Within HSE06+BSE, AlCa3O4F in I4/mcm, no. 140 is found to have a binding energy of the lowest direct exciton of 0.942 eV and a refractive index at 589 nm with excitons of 1.885.